gallium zinc oxide (amorphous, 1 Ga per 5 Zn), O atom (neighbours Zn at 1.91 Å (which has 4 O), Zn at 1.92 Å (4 O), Zn at 1.92 Å (4 O), Zn at 2.41 Å (4 O); 2.79 Å from the defect) at interstitial H (charge -1; as H on metal; nearest metals Zn at 1.6 Å, Zn at 1.6 Å, Zn at 2.8 Å, Zn at 2.9 Å and Zn at 3.2 Å) | LAK ΔSCF on r2SCAN geometries (remark: not checked against measurements; a learned potential made the glass; usually not the lowest form at this charge; includes a lasting rearrangement of the glass; without the cell's charged background, about 0.2 eV higher per unit of positive charge) | core-level O 1s binding-energy shift (relative to its element's mean in the defect-free film): -0.59 eV
amorphous SiO2 surface with 1.4 free OH/nm², etch step (*O)2Si(OH)2 + H2O(g) + H2O(g) → (*O)Si(OH)3 + *OH + H2O(g) (H2O breaking the Si-O back bond, with a second H2O as the proton's relay; once the site has reacted with 1 H2O), reaction site: Si, initial bonds to O: 1.61, 1.62, 1.63 and 1.63 Å, bond broken: 1.63 Å, cell area: 1.45 nm² | HSE06-D3(BJ)//r2SCAN+rVV10 (remark: one patch of a glass that a learned potential made; one site of one small amorphous model; the surface is metastable, as it has a lower form) | calculated gap of the thin slab with its surface states (before the step): 6.86 eV | highest occupied level of the slab (before the step, relative to vacuum): -8.57 eV | lowest unoccupied level of the slab (before the step, relative to vacuum): -1.71 eV | calculated gap of the thin slab with its surface states (after the step, with any gaseous product gone): 6.95 eV | highest occupied level of the slab (after the step, with any gaseous product gone, relative to vacuum): -9.12 eV | lowest unoccupied level of the slab (after the step, with any gaseous product gone, relative to vacuum): -2.17 eV
a-In–Ga–Zn–O with cation ratio In:Ga:Zn = 3:1:2, O atom (bonded to 1 In, 1 Ga and 2 Zn; 3.17 Å from the defect) at interstitial H (charge -1; as H on metal; nearest metals In at 1.9 Å, In at 2.0 Å, Zn at 2.3 Å, Zn at 2.8 Å and In at 3.2 Å) | LAK on r2SCAN geometries (remark: such values missed their lab check; a learned potential made the glass; usually not the lowest form at this charge; the sign means little, as η is near 1) | quadrupole coupling C_Q of ¹⁷O: -2.10 MHz
single Au impurity in OSG (SiCOH) with a CH3/Si ratio of 1, total charge +2, EF halfway between the band edges, sample mean over cells with the metal at each cell's lowest-energy site | HSE06 on r2SCAN geometries (remark: not checked against measurements; the glass is a bond-switching model) | solution energy (against a free Au atom): 3.73 eV
PH3 on clean Ru(10-10), coverage 1.09 per nm², reacted: split into PH (on Ru) and 2 × H (on Ru), 2 P-H bonds opened | vdW-DF2 (remark: the same calculation in r2SCAN+rVV10 missed its lab check; other products may be lower) | reactive adsorption energy from the gas (negative if exothermic): -2.27 eV
MoSi2 (I4/mmm), Sb on Si's site | DFT-r2SCAN (remark: not checked against measurements; may not be converged with the cell's size) | solution energy (against bulk Sb and bulk Si): 2.29 eV
bilayer ZnCl2 on PtS2 (CdI2-type, parallel, AbC AbC), site order bottom to top, uppercase = anion, coherently strained layers | HSE06-D3(BJ) on r2SCAN+rVV10 geometries (remark: not checked against measurements) | electrostatic potential step (vacuum above minus below): 152.3 mV
SiH2Cl2 adsorbate on the Co/Si-terminated CoSi(100) slab with a pre-existing Si adlayer of 13.7 atoms nm⁻², slab area 1.17 × 10⁻¹⁴ cm² per cell | rev-vdW-DF2 | net Bader charge on the adsorbate: -0.08 e | work function change on adsorption: 0.31 eV | highest harmonic wavenumber of the adsorbate: 2201 cm-1
wurtzite-type Al0.67Sc0.33N(0001) capacitor with Ti-terminated TiN(111) electrodes at zero bias, 8 cation planes thick, ordered alloy with zigzag chains of the rarer cation, rock-salt TiN strained to fit the film, abrupt single-domain model, with 1/3 N removed and 1/3 O added for each outermost cation at its top interface, polarized away from the top interface | RPBE on r2SCAN+rVV10 geometries (remark: not checked against measurements; the electrode is strained by up to 5.6%) | shift of the top interface's electron barrier from the stoichiometric interface's: -0.31 eV
gas-phase AsCl2⁺ production via e⁻ + AsCl2(NiPr2) → AsCl2⁺ + NiPr2 + 2e⁻ | PBE0-D3(BJ)//ωB97X-D3(BJ) (remark: not checked against measurements) | thermochemical threshold energy at 0 K: 11.11 eV
a-In–Ga–Zn–O with cation ratio In:Ga:Zn = 2:1:2, O atom (neighbours In at 2.06 Å (which has 4 O), In at 2.10 Å (6 O), In at 2.23 Å (5 O); 2.81 Å from the defect) at interstitial H (charge -1; as H on metal; nearest metals Zn at 1.6 Å, In at 1.9 Å, Ga at 3.4 Å, Zn at 3.5 Å and Zn at 3.5 Å) | LAK ΔSCF on r2SCAN geometries (remark: not checked against measurements; a learned potential made the glass; usually not the lowest form at this charge; without the cell's charged background, about 0.2 eV higher per unit of positive charge) | core-level O 1s binding-energy shift (relative to its element's mean in the defect-free film): -0.82 eV
monoclinic HfO2, pair made of In replacing Hf and a missing O atom, lowest-energy structure taken separately for each charge | DFT-HSE06 (remark: not checked against measurements) | transition level above the valence band top at a hydrostatic volume change of -1.5% (+1/-1): 3.531 eV | transition level above the valence band top at a hydrostatic volume change of +1.5% (+1/-1): 3.543 eV | transition level above the valence band top at -2% biaxial strain in the (001) plane (+1/-1): 3.587 eV | transition level above the valence band top at +2% biaxial strain in the (001) plane (+1/-1): 3.531 eV | transition level above the valence band top at -1% strain under uniaxial stress along [100] (+1/-1): 3.545 eV | transition level above the valence band top at +1% strain under uniaxial stress along [100] (+1/-1): 3.521 eV
gaseous TeMe(OtBu), name: (tert-butoxo)(methyl)tellurium | G0W0@ωB97X-D3(BJ)//ωB97X-D3(BJ) | binding energy of occupied level 1 (counted from the highest, with levels of like energy grouped): 7.7 eV
monoclinic ZrO2 (P21/c), Ge on Zr's site next to Nb on Zr's site, charge 0, spin 1/2, about C1 symmetry, nucleus: Nb with 7 O at 1.94 to 2.30 Å, part of the defect, 3.88 Å from the atom with the most spin | DFT-HSE06 (remark: this charge is never the stable one) | net spin on the atom (in its Voronoi cell): 0.015 electrons | net d spin on the atom (in its PAW sphere): 0.015 electrons
4H-SiC, pair made of Cl replacing C and N at an interstitial site, 4H polytype, charge -1, spin 1/2, on the hexagonal site of C, about Cs symmetry, nucleus: C with 4 Si at 1.86 to 1.90 Å, 2.91 Å from the atom with the most spin, mean of 2 alike | PBEsol on HSE06 geometries | isotropic ¹³C hyperfine coupling a: 18.6 MHz | axial ¹³C hyperfine coupling b (A∥ = a + 2b): 1.42 MHz | net spin on the atom (in its Voronoi cell): 0.027 electrons
a-In–Ga–Zn–O with cation ratio In:Ga:Zn = 5:1:6, In atom (with a share of the trapped electrons; neighbours O at 2.14, 2.19, 2.23 and 2.35 Å; nearest metal Zn at 2.53 Å; 2.51 Å from the defect) at interstitial H (charge -1; as a hydroxyl; nearest metals Zn at 2.3 Å, Zn at 2.4 Å, Zn at 2.5 Å, In at 2.5 Å and Zn at 2.8 Å) | DFT-r2SCAN (remark: a learned potential made the glass; it may ionize in a larger cell; metals trap two of the electrons, and in HSE06 such forms are almost never as stable as charge +1) | gain of s electrons in the atom's sphere (relative to the same atom without the defect): 0.15